Calculated properties

Within r²SCAN, Al2BAs3 (I-4m2) ((001)-plane biaxial strain: +1.5%, cell clamped out of plane) is found to have an energy relative to the unstrained cell of 5.268 meV/atom and a mean in-plane stress, positive in tension of 2.774 GPa. Within r²SCAN, W3TiB4 (Pmm2) is found to have an electron-phonon coupling constant λ of 0.509 and an electrons' mean free path at 300 K of 7.232 nm. Within HISS, In3HgBa (I-4m2) is found to have a bulk modulus of 40 GPa. Mn2N (P63/mmc) was studied in LDA, where its lowest optical phonon at the zone centre (negative if imaginary) equals 174.0 cm⁻¹. Within HSE06, SnCuSr (P4/nmm) is found to have a density of states within about 0.2 eV of the Fermi level of 0.456 states/eV per atom, a shear modulus (Hill average) of 27.56 GPa, a Young's modulus (Hill average) of 68.04 GPa, an elastic constant C11 of 97.65 GPa, an elastic constant C12 of 18.00 GPa and an elastic constant C13 of 23.02 GPa. Bi2KCsO4 (C2) was studied in PBEsol, where its bulk modulus equals 22 GPa. Zn2Cd2MgO5 (Imm2) was studied in PBEsol, where its transverse speed of sound in a polycrystal equals 2.224 km/s and its elastic Debye temperature equals 315.4 K. In2AgZr (P4/mmm) was studied in r²SCAN, where its volume equals 21 Å³/atom.